Simulation summary

crystal; symmetry; case; functional; remark; result
In2Mg3Se6; Cc, monoclinic; -; r2SCAN meta-GGA; -; volume 28 Å³/atom
Ga3N4Y; Cm, monoclinic; -; HSE06 hybrid DFT; -; calculated band gap 2.5 eV
Cs2Te2; Pbam, orthorhombic; -; r2SCAN meta-GGA; -; electronic permittivity by r2SCAN 4.76
AgSc4Zn3; R-3m, rhombohedral; (0001) face; r2SCAN meta-GGA; -; surface energy 1.4 J/m2
Al3Ir2; Immm, orthorhombic; (015) face; r2SCAN meta-GGA; -; surface energy 1.7 J/m2
Ge3Pt2; Pnma, orthorhombic; (301) face; r2SCAN meta-GGA; -; surface energy 1.1 J/m2
Ag2MgTe2; P-3m1, trigonal; -; HSE06 hybrid DFT; -; calculated band gap 1.3 eV
Ag17HgPt9; R3m, rhombohedral; (0001) face; r2SCAN meta-GGA; -; surface energy 1.0 J/m2
Fe3Zr; P-4m2, tetragonal; -; r2SCAN meta-GGA; -; "density 7.54 g/cm³; energy above competing phases 4 meV/atom; cohesive energy 5.07 eV/atom; states at Fermi level 0.49 per eV per atom"
Bi16O48Sr7Ti; P-31m, trigonal; -; DFT (PBEsol); -; volume 15 Å³/atom
Al4Gd3O12Sm; Pm, monoclinic; -; r2SCAN meta-GGA; "4f moments left out; the magnetic order is undecided"; net moment 0.3 μB/atom
AgCa2Zn3; Cm, monoclinic; (31-2) face; r2SCAN meta-GGA; -; surface energy 0.8 J/m2